Calculated properties

Formula & Symmetry & System & Theory & Remark & Result \\
\hline
Cu$_{5}$Mg & - & (110) film, about 10 Å thick ({311} on the underlying cubic axes) & r2SCAN meta-GGA & - & N(E) within ~0.2 eV of E$_{F}$ 0.334 states/eV per atom \\
Zn4SeTe3 & Pmm2 & neutral Te vacancy (site 1 of 2), 32-atom cell, from the pure elements & WC & doubtful: it includes the strain energy of another functional's geometry & formation energy 3.23 eV \\
(100)-oriented BaCoFeP$_{2}$ surface & I-4m2, tetragonal & 5.6 Å film & GGA-PBEsol & - & net spin moment 0.23 μB/atom \\
TiNiAl6 & C2/m & (010) surface, 5.9 Å film & GGA-PBEsol & - & γ$_{surf}$ 1.50 J/m2 \\
BLiO$_{3}$Sr & P2$_{1}$/c, monoclinic & Ga$_{\mathrm{B}}$ center, 1 in 4 & SevenNet-0 (machine-learned potential) & - & substitutional energy 3.62 eV \\
zinc orthosilicate-II & - & Ru$_{\mathrm{Zn}}$ center, 1 in 16 & GGA-PBEsol & doubtful: a missing or small moment may come from starting with too little spin, or none & total magnetic moment per cell 2 μB \\
B$_{2}$S$_{4}$Sr & Cc, monoclinic & N$_{\mathrm{S}}$ center (site 2 of 4), 1 in 24 & r²SCAN+D4 & doubtful: the cell isn't fully relaxed & substitutional energy 1.69 eV \\
fergusonite LaNbO4 & C2/c & Mo substituting for La, 1 in 4 & HSE06 hybrid DFT & doubtful: differences from other cells or methods may come from unequal k-meshes, smearings or other settings & max. atomic spin moment m$_{s}$ 1.920 μB \\
KSbF$_{6}$ (potassium hexafluoroantimonate(V)) & Fm-3m, cubic & (001)-oriented surface, 9.0 Å film & r2SCAN meta-GGA & doubtful: it includes the strain energy of another functional's geometry & γ$_{surf}$ 0.09 J/m2 \\
Rb$_{2}$S$_{4}$Sn$_{2}$Sr & C2/m, monoclinic & - & r2SCAN meta-GGA & - & volume 30.6 A^3/atom \\
(010)-oriented AlCo$_{2}$Zr$_{2}$ surface & Immm, orthorhombic & 15.6 Å film & HISS & - & WF 3.80 eV \\
InNi$_{3}$ & I4/mmm, tetragonal & - & r2SCAN meta-GGA & doubtful: the average over energy may be far from the value at the Fermi level itself, and can even change the other way & N(E) within ~0.2 eV of E$_{F}$ 1.359 states/eV per atom \\
MgPb$_{2}$Se$_{4}$Sn & C2/m, monoclinic & - & HSE06 hybrid DFT & - & theoretical band-gap energy 0.73 eV \\
C$_{2}$Ge$_{3}$Si$_{7}$ & Cm, monoclinic & Vac$_{\mathrm{Ge}}^{0}$ center (next to 4 Si), 36-atom cell & MS0 & - & N(E) within ~0.4 eV of E$_{F}$ 0.065 states/eV per atom \\
VNi2Si3 & P-4m2 & - & r2SCAN meta-GGA & - & bulk modulus B$_{0}$ 177 GPa \\
CaPPt$_{3}$ & I4mm, tetragonal & - & r2SCAN meta-GGA & - & volume 17.4 A^3/atom \\